aqueous cleavage of the Ge-Si bond of Ge(OSiH3)3-SiH3 (a cluster model of SiGe under its native oxide) by water, alt. to lowest path found, associative mechanism, pure H₂O, 3 additional explicit H₂O | ωB97M-V/C-PCM//B3LYP-D4 (remark: this method missed its lab check; ωB97M-V's barriers for Ge and SiGe are far above those from measured etch rates) | Gibbs free energy barrier at 25 °C (largest rise from the reactants or any preceding minimum) 204.3 kJ/mol
polar orthorhombic Hf0.5Zr0.5O2 (space group 29) with a cation-site Ce fraction of 18.8%, fully relaxed, one Hf13Zr13Ce6O64 SQS, uniform shift-across (SA) switching path through Pbcm, O passing through the cation planes | GGA-PBEsol (remark: not checked against measurements) | activation barrier for ferroelectric switching 138.1 meV per formula unit | energy of the polarization-reversed state with respect to the starting state, for a fixed dopant arrangement 2.3 meV per formula unit | Psp (half the switching charge along c) 74.2 μC cm⁻²
bare Si(100), with buckled dimers (p(2×2)), surface Si atom (bonded to 3 Si, and to Si of the adsorbate; 0.3 Å below the adsorbate-free surface's top heavy atom) beside reacted SiH(NMe2)3 (split into C4H13N2Si (on Si) and C2H6N (on Si)), coverage 0.85 per nm² | r2SCAN on r2SCAN+rVV10 geometries (remark: other products may be lower) | ground-state Bader charge of Si 0.04 e | Q_Bader of Si (final state, incl. core-hole charge) -1.45 e
gaseous InClBr2, name: dibromochloroindium | ωB97M-V//ωB97X-D3(BJ) | proportion of In 5s character in the extra electron's orbital in the optimised anion structure 38 % | proportion of Br 4p character in the extra electron's orbital in the optimised anion structure 26 % | proportion of In 5p character in the extra electron's orbital in the optimised anion structure 19 % | proportion of Cl 3p character in the extra electron's orbital in the optimised anion structure 10 % | fraction of the relaxed anion's excess-electron orbital outside the occupied free-atom shells 7 % | rms radius of the anion orbital holding the extra electron after geometry relaxation 2.3 Å
Re_Hf defect in a free-standing 1T-HfS2 monolayer | HSE (remark: such values missed their lab check) | (0/-1) CTL above the VBM 1.91 eV | (0/-1) CTL below the CBM 0.28 eV | Fermi-level position of the 0/-1 charge-state transition, with the vacuum level as zero -5.15 eV | (-1/-2) CTL above the VBM 2.41 eV | (-1/-2) CTL below the CBM -0.23 eV | Fermi-level position of the -1/-2 charge-state transition, with the vacuum level as zero -4.65 eV
low-density amorphous structure of InGaZnO4 at 4.75 grams per cubic centimetre, O atom (bonded to 1 In, 1 Ga and 1 Zn; 3.94 Å from the defect) at interstitial H (charge +1; as a hydroxyl; nearest metals Zn at 2.5 Å, In at 2.6 Å, Ga at 2.6 Å, Zn at 2.6 Å and Zn at 2.8 Å) | HSE06 on r2SCAN geometries (remark: such values missed their lab check; a learned potential made the glass; includes a lasting rearrangement of the glass) | ¹⁷O QCC (C_Q) 4.45 MHz
β-Si3N4(0001) surface with 6.0 NH2/nm² and 6.0 NH/nm², reaction N-MoF5* + NH3 → N-MoF4(NH2)* + HF (co-reactant's ligand exchange; following N-H* + MoF6 → N-MoF5* + HF; the grafted Mo is bonded to one N of the surface; one surface proton has also moved), 1.50 nm² slab cell | r2SCAN+rVV10 (remark: not checked against measurements) | reactant adsorption energy (negative if bound) -0.54 eV | reaction energy ΔE, separated reactants → separated products 0.64 eV | reaction energy from separated reactants to separated products, best site found 0.54 eV | energy of the adsorbed products relative to the separated reactants, before desorption 0.01 eV | desorption energy of the volatile product 0.63 eV
a-GaZnO (Ga:Zn = 5:1), Ga atom (bonded to 4 O at 1.81 to 1.86 Å), undefected host, quenched structure no. 2 | r²SCAN (remark: such values missed their lab check; a learned potential made the glass) | C_Q (e²qQ/h) of ⁷¹Ga -16.5 MHz | quadrupole asymmetry parameter η 0.27
CH3N(CH2)CH2C(CH3)(O)O* → CH3N(CH2)CH2* + CH3C(O)O* on Cu(111) | RPBE//rev-vdW-DF2 (remark: not checked against measurements) | reaction energy at infinite separation of the adsorbed species -0.84 eV
cleavage of bromine from surface-bound CH3Br, with CH3 and Br both staying adsorbed, on Al3Ti(110) terminated by aluminum | harmonic transition-state theory on optB88-vdW//rev-vdW-DF2 (remark: the same calculation in rev-vdW-DF2 missed its lab check on barriers) | log₁₀ of the forward rate constant kf (s⁻¹) at 200 °C 6.8 | log₁₀ of the forward rate constant kf (s⁻¹) at 300 °C 7.8 | log₁₀ of the forward rate constant kf (s⁻¹) at 400 °C 8.5 | common logarithm of the rate constant of the back reaction in s⁻¹ per site, at 300 °C and unit coverages -5.5 | log10 γ at 300 °C, γ = reaction probability per gas-surface collision -3.7
Ni(CH3CH(CH3)NC(CH3)NC(CH3)CH3)* on Al/Ni-terminated NiAl(110) | r2SCAN+rVV10//rev-vdW-DF2 (remark: the same calculation in rev-vdW-DF2 missed its lab check) | formation energy referenced to solid Ni and gas-phase CH4, NH3 and H2 7.83 eV
wurtzite ZnO with Be on 8.33% of the cation sites, (0001) film at +1% biaxial strain, one quasi-random Zn44Be4O48 cell, single domain | DFT-LDA (remark: not checked against measurements) | piezoelectric tensor element e33 1.41 C/m2 | piezoelectric tensor element e31 -0.59 C/m2 | piezoelectric tensor element e15 -0.48 C/m2 | effective thin-film piezoelectric coefficient e31,f -1.31 C/m2
the reaction CH3C(CH2)(CH3)N* → CH3C(CH2)CH3* + N* on Si-terminated tetragonal WSi2(112) | optB88-vdW//rev-vdW-DF2 (remark: the same calculation in rev-vdW-DF2 missed its lab check) | intrinsic activation energy of the surface step, from the adsorbed reactant 0.65 eV
surface-hydroxylated m-HfO2(-111) (2.3 OH_t and 2.3 OH_br per nm²), surface Hf atom (bonded to 6 O, and to N of the adsorbate; 1.8 Å below the adsorbate-free surface's top heavy atom) beside intact adsorbed BuNH2, 0.76 nm⁻² coverage | r2SCAN+rVV10 | smallest bond length d(Hf–O) 2.07 Å | maximum Hf–O bond length 2.25 Å | substrate–adsorbate bond distance d(Hf–N) 2.36 Å
Co (P6_3/mmc), B at a vacancy trap site, FM state, B 12-fold coordinated to Co | RPBE | net Bader charge of boron -0.44 e | boron atomic volume V from Bader partitioning 10.1 Å³ | B magnetic moment 0.12 Bohr magnetons | defect-induced change in the total magnetic moment -2.4 Bohr magnetons
Nb (Im-3m), freestanding 0.94 nm thick membrane with (110) surface orientation, made, conduction along [001] at 300 K, 4 atomic planes thick | RPBE on rescaled r2SCAN geometries (remark: not checked against measurements) | ballistic conductance per unit width at E − EF = -0.2 eV 21.5 G₀/nm | ballistic conductance per unit width at E − EF = -0.1 eV 21.0 G₀/nm | ballistic conductance per unit width at E − EF = +0.1 eV 18.6 G₀/nm | ballistic conductance per unit width at E − EF = +0.2 eV 16.9 G₀/nm
Al (Fm-3m), close-packed ledge of type A, with a fourfold microfacet, on (111)-oriented surfaces, no reconstruction, monolayer-high, from the (335) vicinal surface with 9.0 Å wide terraces | r2SCAN+rVV10 on rescaled PBEsol geometries (remark: such dipoles came out smaller than the few measured ones) | step dipole per period along the edge (positive values lower the work function) -0.076 D
the product complex of the gas-phase ligand exchange NbI5 + Zn(C2H5)2 → Nb(C2H5)I4 + Zn(C2H5)I, singlet | PBE0-D3(BJ)//ωB97X-D3(BJ) (remark: not checked against measurements) | enthalpy at 298 K with respect to the infinitely separated reactants -127.8 kJ/mol
P3 Sc7 (P6_3mc) | RPBE//rev-vdW-DF2 (remark: only collinear orders in a small cell were searched) | M_tot per f.u. 0.60 Bohr magnetons | largest atomic magnetic moment 0.13 Bohr magnetons
monoclinic ZrO2 (P21/c), interstitial H, net spin 0 μB at charge +1 and 1 μB at charge 0 | HSE (remark: one charge is never the lowest (negative U)) | ΔQ in the one-dimensional configuration coordinate diagram (+1/0) 1.64 amu^½ Å | maximum atomic displacement between charge states +1 and 0 0.18 Å
CH2CHCHC surface species on a CoSi2(111) slab with silicon termination | r2SCAN+rVV10//rev-vdW-DF2 (remark: the same calculation in rev-vdW-DF2 missed its lab check) | ΔE_form (ref. CH4(g) and H2(g)) 5.22 eV
the gas-phase ligand exchange RhCl(PF3)2 + SiH2Cl2 → RhH(PF3)2 + SiHCl3 | transition-state theory with Eckart tunneling on PW6B95-D3(BJ)//ωB97X-D3(BJ) (remark: not checked against measurements; overstated, as the saddle lies below the reactants) | log10 k at 100 °C (high-pressure limit, k in cm³ molecule⁻¹ s⁻¹) -10.1 | log10 k at 200 °C (high-pressure limit, k in cm³ molecule⁻¹ s⁻¹) -10.6 | log10 k at 300 °C (high-pressure limit, k in cm³ molecule⁻¹ s⁻¹) -11.4 | log10 k at 400 °C (high-pressure limit, k in cm³ molecule⁻¹ s⁻¹) -12.1
reaction of MoO2F2 with SiHCl3 to form MoO2(SiCl3)F and HF in the gas phase | transition-state theory with Eckart tunneling on ωB97M-V//ωB97X-D3(BJ) (remark: not checked against measurements) | log10 k at 100 °C (high-pressure limit, k in cm³ molecule⁻¹ s⁻¹) -40.7 | log10 k at 200 °C (high-pressure limit, k in cm³ molecule⁻¹ s⁻¹) -35.2 | log10 k at 300 °C (high-pressure limit, k in cm³ molecule⁻¹ s⁻¹) -31.6 | log10 k at 400 °C (high-pressure limit, k in cm³ molecule⁻¹ s⁻¹) -29.0
the reactant complex of the gas-phase reaction Si(CH3)3(OCH3) + C6H5OH → Si(CH3)3(OC6H5) + CH3OH, singlet; second reactant: a molecular model of a phenolic hydroxyl; surface modeled: an oxidised carbon mask, or a resist | r2SCAN-D4//ωB97X-D3(BJ) (remark: not checked against measurements) | enthalpy at 298 K with respect to the infinitely separated reactants -34.7 kJ/mol